{"compound": "LaSi2", "space_group": "I4_1/amd", "system": "at stoichiometry", "method": "RPBE + transition-state theory with r²SCAN vibrations", "remark": "the same calculation in r2SCAN missed its lab check on diffusion in compounds; leaves out a mechanism that could be faster; a lower path may exist", "E_a of La net-transport diffusivity (not tracer) at 300 °C, ⊥ c [eV]": 3.16, "lg(D_⊥c/(cm²/s)) of La, net-transport non-tracer diffusivity, T = 100 °C": -43.9, "lg(D_⊥c/(cm²/s)) of La, net-transport non-tracer diffusivity, T = 300 °C": -29.0, "lg(D_⊥c/(cm²/s)) of La, net-transport non-tracer diffusivity, T = 400 °C": -24.8}